DFT results

| compound | symmetry | case | functional | result |
|---|---|---|---|---|
| Sn₃V₂Se₁₀ | #12 | - | rVV10 | density of electronic states g(E) within roughly 0.4 eV on either side of the Fermi level 0.627 states/eV per atom; spin polarisation of the electronic states near the Fermi level 40.61 %; largest single-site spin moment (m_max) 1.043 Bohr magnetons |
| YScCu2O4 | P-3m1 | -3.6% biaxial strain in the (0001) plane, other dimensions held | HSE06+BSE | n_BSE(589 nm) 2.420 |